compound  system  theory  remark  result
gas-phase reaction Ta(OMe)5 + NH3 → Ta(NH2)(OMe)4 + MeOH  -  transition-state theory on r2SCAN-D4//PBE0-D3(BJ)  not checked against measurements; the saddle lies below the separated products; the barrier from the reactants' complex may be much higher  decadic logarithm of the rate per molecule (s⁻¹) at T = 200 °C with 100 Pa of the co-reactant 0.6; decadic logarithm of the rate per molecule (s⁻¹) at T = 300 °C with 100 Pa of the co-reactant 0.8; decadic logarithm of the rate per molecule (s⁻¹) at T = 400 °C with 100 Pa of the co-reactant 1.0
gas-phase reaction Si(OH)(OtBu)3 + NH3 → Si(NH2)(OH)(OtBu)2 + tBuOH  -  transition-state theory on ωB97M-V//PBE0-D3(BJ)  not checked against measurements; the barrier from the reactants' complex may be much higher  decadic logarithm of the rate per molecule (s⁻¹) at T = 200 °C with 100 Pa of the co-reactant -13.1; decadic logarithm of the rate per molecule (s⁻¹) at T = 300 °C with 100 Pa of the co-reactant -10.5; decadic logarithm of the rate per molecule (s⁻¹) at T = 400 °C with 100 Pa of the co-reactant -8.7
the gas-phase reaction In(OtBu)3 + H2O → In(OH)(OtBu)2 + tBuOH  -  transition-state theory on ωB97M-V//PBE0-D3(BJ)  not checked against measurements; the saddle lies below the separated products; the reactants first form a complex; the barrier from the reactants' complex may be much higher; at the collision or kT/h limit  decadic logarithm of the rate per molecule (s⁻¹) at T = 300 °C with 100 Pa of the co-reactant 6.9
gas-phase reaction SiMe3(NC4H8) + HF → SiMe3F + pyrrolidine  NC4H8: pyrrolidino  transition-state theory on PBE0-D3(BJ)  not checked against measurements; the barrier from the reactants' complex may be much higher  decadic logarithm of the rate per molecule (s⁻¹) at T = 200 °C with 100 Pa of the co-reactant 1.0; decadic logarithm of the rate per molecule (s⁻¹) at T = 300 °C with 100 Pa of the co-reactant 1.2; decadic logarithm of the rate per molecule (s⁻¹) at T = 400 °C with 100 Pa of the co-reactant 1.3
gas-phase reaction V(NEt2)4 + NH3 → V(NH2)(NEt2)3 + HNEt2  -  transition-state theory on ωB97M-V//PBE0-D3(BJ)  not checked against measurements; the barrier from the reactants' complex may be much higher  decadic logarithm of the rate per molecule (s⁻¹) at T = 200 °C with 100 Pa of the co-reactant -7.7; decadic logarithm of the rate per molecule (s⁻¹) at T = 300 °C with 100 Pa of the co-reactant -6.1; decadic logarithm of the rate per molecule (s⁻¹) at T = 400 °C with 100 Pa of the co-reactant -4.9
gas-phase reaction Zn(NEtMe)2 + H2S → Zn(NEtMe)(SH) + HNEtMe  -  transition-state theory on ωB97M-V//PBE0-D3(BJ)  not checked against measurements; the reactants first form a complex; the barrier from the reactants' complex may be much higher  decadic logarithm of the rate per molecule (s⁻¹) at T = 200 °C with 100 Pa of the co-reactant 3.1; decadic logarithm of the rate per molecule (s⁻¹) at T = 300 °C with 100 Pa of the co-reactant 2.9; decadic logarithm of the rate per molecule (s⁻¹) at T = 400 °C with 100 Pa of the co-reactant 2.8
gas-phase reaction Mo(NMe2)4 + NH3 → Mo(NH2)(NMe2)3 + HNMe2  -  transition-state theory on ωB97M(2)//PBE0-D3(BJ)  not checked against measurements; the barrier from the reactants' complex may be much higher  decadic logarithm of the rate per molecule (s⁻¹) at T = 200 °C with 100 Pa of the co-reactant -3.7; decadic logarithm of the rate per molecule (s⁻¹) at T = 300 °C with 100 Pa of the co-reactant -2.6; decadic logarithm of the rate per molecule (s⁻¹) at T = 400 °C with 100 Pa of the co-reactant -1.8
the gas-phase reaction InBr3 + H2S → InBr2(SH) + HBr  -  transition-state theory on r2SCAN-D4//PBE0-D3(BJ)  not checked against measurements; the saddle lies below the separated products; the barrier from the reactants' complex may be much higher  decadic logarithm of the rate per molecule (s⁻¹) at T = 200 °C with 100 Pa of the co-reactant 2.2; decadic logarithm of the rate per molecule (s⁻¹) at T = 300 °C with 100 Pa of the co-reactant 2.3; decadic logarithm of the rate per molecule (s⁻¹) at T = 400 °C with 100 Pa of the co-reactant 2.4
gas-phase reaction TeBr2 + H2O → TeBr(OH) + HBr  -  transition-state theory on ωB97M-V//PBE0-D3(BJ)  not checked against measurements; the barrier from the reactants' complex may be much higher  decadic logarithm of the rate per molecule (s⁻¹) at T = 200 °C with 100 Pa of the co-reactant -5.5; decadic logarithm of the rate per molecule (s⁻¹) at T = 300 °C with 100 Pa of the co-reactant -4.1; decadic logarithm of the rate per molecule (s⁻¹) at T = 400 °C with 100 Pa of the co-reactant -3.1
the gas-phase reaction P(OtBu)3 + H2O → P(OH)(OtBu)2 + tBuOH  -  transition-state theory on PBE0-D3(BJ)  not checked against measurements; the barrier from the reactants' complex may be much higher  decadic logarithm of the rate per molecule (s⁻¹) at T = 200 °C with 100 Pa of the co-reactant -17.0; decadic logarithm of the rate per molecule (s⁻¹) at T = 300 °C with 100 Pa of the co-reactant -13.7; decadic logarithm of the rate per molecule (s⁻¹) at T = 400 °C with 100 Pa of the co-reactant -11.3
gas-phase reaction Ta(OtBu)5 + NH3 → Ta(NH2)(OtBu)4 + tBuOH  -  transition-state theory on PBE0-D3(BJ)  not checked against measurements; the saddle lies below the separated products; the barrier from the reactants' complex may be much higher  decadic logarithm of the rate per molecule (s⁻¹) at T = 200 °C with 100 Pa of the co-reactant -0.1; decadic logarithm of the rate per molecule (s⁻¹) at T = 300 °C with 100 Pa of the co-reactant 0.2; decadic logarithm of the rate per molecule (s⁻¹) at T = 400 °C with 100 Pa of the co-reactant 0.4
gas-phase reaction Ir(hfac)(cod) + H2 → IrH(cod) + Hhfac  cod: 1,5-cyclooctadiene, hfac: hexafluoroacetylacetonato  transition-state theory on ωB97M-V//PBE0-D3(BJ)  not checked against measurements; the saddle lies below the separated products; oxidative addition wasn't searched  decadic logarithm of the rate per molecule (s⁻¹) at T = 200 °C with 100 Pa of the co-reactant -11.5; decadic logarithm of the rate per molecule (s⁻¹) at T = 300 °C with 100 Pa of the co-reactant -7.5; decadic logarithm of the rate per molecule (s⁻¹) at T = 400 °C with 100 Pa of the co-reactant -4.7
gas-phase reaction MoO2I2 + H2 → MoO2HI + HI  -  transition-state theory on PBE0-D3(BJ)//ωB97M-V  not checked against measurements  decadic logarithm of the rate per molecule (s⁻¹) at T = 200 °C with 100 Pa of the co-reactant -10.7; decadic logarithm of the rate per molecule (s⁻¹) at T = 300 °C with 100 Pa of the co-reactant -8.1; decadic logarithm of the rate per molecule (s⁻¹) at T = 400 °C with 100 Pa of the co-reactant -6.2
the gas-phase reaction Rh(C5Me5)(chd) + NH3 → Rh(NH2)(chd) + C5Me5H  chd: 1,3-cyclohexadiene  transition-state theory on r2SCAN-D4//PBE0-D3(BJ)  not checked against measurements; the saddle lies below the separated products; the barrier from the reactants' complex may be much higher  decadic logarithm of the rate per molecule (s⁻¹) at T = 200 °C with 100 Pa of the co-reactant -15.9; decadic logarithm of the rate per molecule (s⁻¹) at T = 300 °C with 100 Pa of the co-reactant -12.8; decadic logarithm of the rate per molecule (s⁻¹) at T = 400 °C with 100 Pa of the co-reactant -10.6
gas-phase reaction MoO2(tBu-amd)2 + NH3 → MoO2(NH2)(tBu-amd) + HtBu-amd  tBu-amd: N,N'-di-tert-butylacetamidinato  transition-state theory on ωB97M-V//PBE0-D3(BJ)  not checked against measurements; the barrier from the reactants' complex may be much higher  decadic logarithm of the rate per molecule (s⁻¹) at T = 200 °C with 100 Pa of the co-reactant -7.8; decadic logarithm of the rate per molecule (s⁻¹) at T = 300 °C with 100 Pa of the co-reactant -6.2; decadic logarithm of the rate per molecule (s⁻¹) at T = 400 °C with 100 Pa of the co-reactant -5.0
gas-phase reaction Y(Me-amd)3 + H2O → Y(OH)(Me-amd)2 + HMe-amd  Me-amd: N,N'-dimethylacetamidinato  transition-state theory on ωB97M-V//PBE0-D3(BJ)  not checked against measurements; the saddle lies below the separated products; the reactants first form a complex; the barrier from the reactants' complex may be much higher  decadic logarithm of the rate per molecule (s⁻¹) at T = 200 °C with 100 Pa of the co-reactant 6.7; decadic logarithm of the rate per molecule (s⁻¹) at T = 300 °C with 100 Pa of the co-reactant 6.5; decadic logarithm of the rate per molecule (s⁻¹) at T = 400 °C with 100 Pa of the co-reactant 5.8
gas-phase reaction Pd(Me-amd)2 + H2O → Pd(OH)(Me-amd) + HMe-amd  Me-amd: N,N'-dimethylacetamidinato  transition-state theory on PBE0-D3(BJ)  not checked against measurements; the saddle lies below the separated products; the barrier from the reactants' complex may be much higher  decadic logarithm of the rate per molecule (s⁻¹) at T = 200 °C with 100 Pa of the co-reactant -5.4; decadic logarithm of the rate per molecule (s⁻¹) at T = 300 °C with 100 Pa of the co-reactant -2.7; decadic logarithm of the rate per molecule (s⁻¹) at T = 400 °C with 100 Pa of the co-reactant -0.8
gas-phase reaction ZrCp2Me2 + H2O → ZrCp2Me(OH) + CH4  -  transition-state theory on ωB97M(2)//PBE0-D3(BJ)  not checked against measurements; the barrier from the reactants' complex may be much higher  decadic logarithm of the rate per molecule (s⁻¹) at T = 200 °C with 100 Pa of the co-reactant -1.4; decadic logarithm of the rate per molecule (s⁻¹) at T = 300 °C with 100 Pa of the co-reactant -0.9; decadic logarithm of the rate per molecule (s⁻¹) at T = 400 °C with 100 Pa of the co-reactant -0.5
gas-phase reaction TiCp(NMe2)3 + HF → TiF(NMe2)3 + CpH  -  transition-state theory on ωB97M(2)//PBE0-D3(BJ)  not checked against measurements; the barrier from the reactants' complex may be much higher  decadic logarithm of the rate per molecule (s⁻¹) at T = 200 °C with 100 Pa of the co-reactant -3.8; decadic logarithm of the rate per molecule (s⁻¹) at T = 300 °C with 100 Pa of the co-reactant -2.7; decadic logarithm of the rate per molecule (s⁻¹) at T = 400 °C with 100 Pa of the co-reactant -1.9
the gas-phase reaction Ag(Me-amd) + H2O → Ag(OH) + HMe-amd  Me-amd: N,N'-dimethylacetamidinato  transition-state theory on PBE0-D3(BJ)  not checked against measurements; the saddle lies below the separated products; the reactants first form a complex; the barrier from the reactants' complex may be much higher  decadic logarithm of the rate per molecule (s⁻¹) at T = 200 °C with 100 Pa of the co-reactant 2.2; decadic logarithm of the rate per molecule (s⁻¹) at T = 300 °C with 100 Pa of the co-reactant 3.1; decadic logarithm of the rate per molecule (s⁻¹) at T = 400 °C with 100 Pa of the co-reactant 3.8
gas-phase reaction Co(MeCp)(chd) + H2 → CoH(chd) + MeCpH  chd: 1,3-cyclohexadiene  transition-state theory on r2SCAN-D4//PBE0-D3(BJ)  not checked against measurements; the saddle lies below the separated products; the products need a change of spin; oxidative addition wasn't searched  decadic logarithm of the rate per molecule (s⁻¹) at T = 200 °C with 100 Pa of the co-reactant -16.5; decadic logarithm of the rate per molecule (s⁻¹) at T = 300 °C with 100 Pa of the co-reactant -13.0; decadic logarithm of the rate per molecule (s⁻¹) at T = 400 °C with 100 Pa of the co-reactant -10.5
gas-phase reaction Ti(C5Me5)(OMe)3 + NH3 → Ti(C5Me5)(NH2)(OMe)2 + MeOH  -  transition-state theory on ωB97M-V//PBE0-D3(BJ)  not checked against measurements; the saddle lies below the separated products; the barrier from the reactants' complex may be much higher  decadic logarithm of the rate per molecule (s⁻¹) at T = 200 °C with 100 Pa of the co-reactant -5.3; decadic logarithm of the rate per molecule (s⁻¹) at T = 300 °C with 100 Pa of the co-reactant -4.0; decadic logarithm of the rate per molecule (s⁻¹) at T = 400 °C with 100 Pa of the co-reactant -3.1
gas-phase reaction In(dmap) + H2O → In(OH) + Hdmap  dmap: 1-dimethylamino-2-propoxo  transition-state theory on PBE0-D3(BJ)  not checked against measurements; the saddle lies below the separated products; the reactants first form a complex; the barrier from the reactants' complex may be much higher  decadic logarithm of the rate per molecule (s⁻¹) at T = 200 °C with 100 Pa of the co-reactant 4.1; decadic logarithm of the rate per molecule (s⁻¹) at T = 300 °C with 100 Pa of the co-reactant 4.8; decadic logarithm of the rate per molecule (s⁻¹) at T = 400 °C with 100 Pa of the co-reactant 4.9
gas-phase reaction WCl6 + H2 → WHCl5 + HCl  -  transition-state theory on CCSD(T)//PBE0-D3(BJ)  not checked against measurements  decadic logarithm of the rate per molecule (s⁻¹) at T = 200 °C with 100 Pa of the co-reactant -9.3; decadic logarithm of the rate per molecule (s⁻¹) at T = 300 °C with 100 Pa of the co-reactant -6.8; decadic logarithm of the rate per molecule (s⁻¹) at T = 400 °C with 100 Pa of the co-reactant -5.1
gas-phase reaction Ge(OEt)4 + NH3 → Ge(NH2)(OEt)3 + EtOH  -  transition-state theory on CCSD(T)//PBE0-D3(BJ)  not checked against measurements; the barrier from the reactants' complex may be much higher  decadic logarithm of the rate per molecule (s⁻¹) at T = 200 °C with 100 Pa of the co-reactant -7.0; decadic logarithm of the rate per molecule (s⁻¹) at T = 300 °C with 100 Pa of the co-reactant -5.4; decadic logarithm of the rate per molecule (s⁻¹) at T = 400 °C with 100 Pa of the co-reactant -4.2
gas-phase reaction SiMe3(NC4H8) + HF → SiMe2F(NC4H8) + CH4  NC4H8: pyrrolidino  transition-state theory on ωB97M(2)//PBE0-D3(BJ)  not checked against measurements; the barrier from the reactants' complex may be much higher  decadic logarithm of the rate per molecule (s⁻¹) at T = 200 °C with 100 Pa of the co-reactant -12.7; decadic logarithm of the rate per molecule (s⁻¹) at T = 300 °C with 100 Pa of the co-reactant -10.2; decadic logarithm of the rate per molecule (s⁻¹) at T = 400 °C with 100 Pa of the co-reactant -8.4
gas-phase reaction Ge(NEtMe)4 + NH3 → Ge(NH2)(NEtMe)3 + HNEtMe  -  transition-state theory on r2SCAN-D4//PBE0-D3(BJ)  not checked against measurements; the barrier from the reactants' complex may be much higher  decadic logarithm of the rate per molecule (s⁻¹) at T = 200 °C with 100 Pa of the co-reactant -10.8; decadic logarithm of the rate per molecule (s⁻¹) at T = 300 °C with 100 Pa of the co-reactant -8.5; decadic logarithm of the rate per molecule (s⁻¹) at T = 400 °C with 100 Pa of the co-reactant -6.8
gas-phase reaction AlMe2(OiPr) + H2O → AlMe(OH)(OiPr) + CH4  -  transition-state theory on ωB97M(2)//PBE0-D3(BJ)  not checked against measurements; the reactants first form a complex; the barrier from the reactants' complex may be much higher  decadic logarithm of the rate per molecule (s⁻¹) at T = 200 °C with 100 Pa of the co-reactant 2.0; decadic logarithm of the rate per molecule (s⁻¹) at T = 300 °C with 100 Pa of the co-reactant 2.1; decadic logarithm of the rate per molecule (s⁻¹) at T = 400 °C with 100 Pa of the co-reactant 2.1
the gas-phase reaction Sn(OEt)4 + H2O → Sn(OH)(OEt)3 + EtOH  -  transition-state theory on ωB97M(2)//PBE0-D3(BJ)  not checked against measurements; the saddle lies below the separated products; the reactants first form a complex; the barrier from the reactants' complex may be much higher  decadic logarithm of the rate per molecule (s⁻¹) at T = 200 °C with 100 Pa of the co-reactant 2.6; decadic logarithm of the rate per molecule (s⁻¹) at T = 300 °C with 100 Pa of the co-reactant 2.5; decadic logarithm of the rate per molecule (s⁻¹) at T = 400 °C with 100 Pa of the co-reactant 2.5
gas-phase reaction TiCp2Me2 + H2O → TiCp2Me(OH) + CH4  -  transition-state theory on PBE0-D3(BJ)  not checked against measurements; the barrier from the reactants' complex may be much higher  decadic logarithm of the rate per molecule (s⁻¹) at T = 200 °C with 100 Pa of the co-reactant -7.3; decadic logarithm of the rate per molecule (s⁻¹) at T = 300 °C with 100 Pa of the co-reactant -5.7; decadic logarithm of the rate per molecule (s⁻¹) at T = 400 °C with 100 Pa of the co-reactant -4.6
gas-phase reaction Y(MeCp)3 + HF → Y(MeCp)2F + MeCpH  -  transition-state theory on PBE0-D3(BJ)//ωB97M-V  not checked against measurements; the reactants first form a complex; the barrier from the reactants' complex may be much higher  decadic logarithm of the rate per molecule (s⁻¹) at T = 300 °C with 100 Pa of the co-reactant 6.6; decadic logarithm of the rate per molecule (s⁻¹) at T = 400 °C with 100 Pa of the co-reactant 6.1
the gas-phase reaction HfMe4 + H2S → HfMe3(SH) + CH4  -  transition-state theory on ωB97M(2)//PBE0-D3(BJ)  not checked against measurements; the barrier from the reactants' complex may be much higher  decadic logarithm of the rate per molecule (s⁻¹) at T = 200 °C with 100 Pa of the co-reactant -0.1; decadic logarithm of the rate per molecule (s⁻¹) at T = 300 °C with 100 Pa of the co-reactant 0.5; decadic logarithm of the rate per molecule (s⁻¹) at T = 400 °C with 100 Pa of the co-reactant 0.9